r2SCAN run on Mg2NbN3 in #15 finished: shear modulus = 76 GPa, Young's modulus = 197 GPa
r2SCAN run on MgAl10O16 in #8 finished: shear modulus = 111 GPa, Young's modulus = 282 GPa